- monoclinic C5H8F4N2O (C2/c), at 2 gigapascals: HSE06+D3(BJ) calculated bandgap energy 6.38 eV
- VCrGaC (P63mc): r2SCAN+rVV10 calculated bandgap energy 0.00 eV
- rhombohedral TiSi4C5 (R3m), ε = +2% along [1-100], all other strain components zero: r2SCAN calculated bandgap energy 1.23 eV
- cubic ZnIr2Ge (Fm-3m): GW (G₀W₀@PBEsol) calculated bandgap energy 0.00 eV